Calculated properties

AsPTa2 (#187) / PET-MAD-S 1.6 (machine-learned potential) / bulk modulus 164 GPa
TiPdGe (F-43m) / rSCAN / bulk modulus 149 GPa
B2 RuZr (#221) / DFT-PBEsol / bulk modulus 199 GPa
hcp Li (#194) / DFT-PBEsol / bulk modulus 14 GPa; vs experimental value: Li (bcc, Im-3m): bulk modulus = 11.402 GPa (298 K, annealed)
AuCu3-type Pd3Sc / DFT-PBEsol / bulk modulus 169 GPa
Ba3CdZn2 (#164) / DFT-PBEsol / bulk modulus 25 GPa
rutile F2Mg (#136), under 3 GPa / DFT-PBEsol / bulk modulus 115 GPa; vs experimental value: F2Mg (rutile, P42/mnm) at ambient pressure: bulk modulus = 99.57 GPa (polycrystal, 298 K, isothermal, ultrasonic pulse)
Cd2STe (#115), (001) plane strained biaxially by +0.75% / DFT-PBEsol / bulk modulus 49 GPa